r2SCAN on r2SCAN+rVV10 geometries gives a surface W atom (bonded to H and 10 W, and to P of the adsorbate; level with the adsorbate-free surface's top heavy atom; one of 2 alike) beside reacted PH3 (split into HP (on W) and 2 × H (on W)) on clean W(110) (surface coverage 0.88 nm⁻²) (remark: other products may be lower) a ground-state q_Bader(W) of 0.29 e, a final-state Bader charge of W, including the core-hole charge of -0.31 e and an initial-state W 4f7/2 CLS range over like atoms (max − min) of 0.22 eV.